Computed values

Compound & Space group & Functional & Result \\
\hline
Hg2CdTe3 & No. 9 & r2SCAN+rVV10 & incompressibility 43 GPa \\
In2SCl4 & No. 2 & r2SCAN+rVV10 & volume 25.4 Å³/atom \\